LDA (VWN) run on orthorhombic AgRh3Pt5 (Fmm2) (remark: doubtful: it includes the strain energy of another functional's geometry) finished: enthalpy of mixing ΔH_mix from the I4/mmm end members Rh4Pt5 and Ag4Pt5 = 57.31 meV atom⁻¹